Calculated properties

At the LDA level, Zn₃Si (P6₃/mmc) (at the lattice parameters of Cu₃Si) shows a density of states within about 0.2 eV of the Fermi level of 0.303 states/eV per atom.
According to PBEsol, RhPtNiAl3 (P3m1) (-4.5% biaxial strain in the (0001) plane, other dimensions held) has a density of states within about 0.2 eV of the Fermi level of 0.479 states/eV per atom, a Drude plasma energy (mean over directions) of 6.378 eV, a Drude plasma energy (in the basal plane) of 6.325 eV, a Drude plasma energy (along c) of 6.483 eV, a resistivity times mean free path, ρλ (mean over directions) of 8.541 10⁻¹⁶ Ω m² and a resistivity times mean free path, ρλ (in the basal plane) of 8.783 10⁻¹⁶ Ω m².
According to vdW-DF-C09, KTlAg4Nb2S8 (Pm) has a hole mass (harmonic mean over directions) of 1.160 m_e.
According to PBEsol, LaScNi₄In₂ (P6̄m2) has an energy of formation of -0.38 eV/atom.
At the r2SCAN level, MnRhPtIn (F4̄3m) (remark: without LO-TO splitting) shows a top optical phonon of 201 cm-1.
According to PBEsol, B₂AsSb (P4̄m2) has an elastic Debye temperature of 549.2 K.
According to MACE-MPA-0 (machine-learned potential), Th2SiGeSe2 (Immm) has a highest zone-centre vibration of the computed cell of 247.7 cm⁻¹.
At the PET-MAD-S 1.6 (machine-learned potential) level, Ti3Mo2Pd (P4/mmm) shows an elastic constant C44 of 44.10 GPa, a Poisson's ratio (Hill average) of 0.369, a longitudinal speed of sound in a polycrystal of 5.257 km/s, a transverse speed of sound in a polycrystal of 2.398 km/s and an elastic Debye temperature of 321.2 K.
According to r2SCAN, Ta₄CN₃ (Pm) has a volume of 11.8 Å³/atom.
At the r2SCAN level, Ta₂HfSiC₄ (P3m1) shows a density of states within about 0.2 eV of the Fermi level of 0.329 states/eV per atom.
At the MACE-MPA-0 (machine-learned potential) level, ZrCr2SiC4 (P3m1) shows an energy of formation of 0.26 eV/atom.
According to r2SCAN, B20 RuGe (P2₁3) has an energy of formation of -0.27 eV/atom.
According to r2SCAN, Ba₂H₂O₂ClBr (P3m1) (remark: doubtful) has a hole mass (harmonic mean over directions) of 4.220 m_e.
According to EAM (force field), AuPd (I4₁/amd) has a volume of 15.8 Å³/atom.
According to PBEsol, BaCa₄Cd (P4/mmm) (under biaxial strain of -1.5% in the (001) plane) (remark: without LO-TO splitting) has a top optical phonon of 169 cm-1.
According to PET-OMat-S (machine-learned potential), CoNiCd₂ (P4/mmm) has a volume of 15.3 Å³/atom.
According to HSE06, L12 NiAu₃ has a volume of 15.8 Å³/atom.
At the r2SCAN level, LiAg₃HfSe₄ (P4̄3m) shows a hole mass (harmonic mean over directions) of 0.632 m_e.
According to MACE-MPA-0 (machine-learned potential), In₃SbTe₂ (I4/mmm) has a lowest optical phonon at the zone centre (negative if imaginary) of 24.94 cm⁻¹.
According to r²SCAN+D3(BJ), Sr₄GeTeI₂ (P2/m) (remark: doubtful) has a hole mass (harmonic mean over directions) of 0.473 m_e.
At the GFN1-xTB (tight binding) level, Si₅C (I4̄m2) (under biaxial strain of +0.75% in the (001) plane) shows a volume of 18.0 Å³/atom.
At the PBEsol+D3(BJ) level, Cs2SrMg2S4 (C2/m) (-0.8% biaxial strain in the (001) plane) shows a volume of 27.1 Å³/atom.
At the PBEsol level, Ba₂LaTaS₆ (R3̄) shows a lowest optical phonon at the zone centre (negative if imaginary) of 48.10 cm⁻¹.
According to HSE06+D3(BJ), Ti₂MoS₄Se₂ (P6̄m2) has a density of states within about 0.2 eV of the Fermi level of 0.162 states/eV per atom.